Computed values

Task: estimate the SevenNet-0+D3(BJ) (machine-learned potential) result for Na2TaNbO6 (R3) (remark: without LO-TO splitting).
Answer: highest-frequency Γ mode without LO–TO splitting 914 1/cm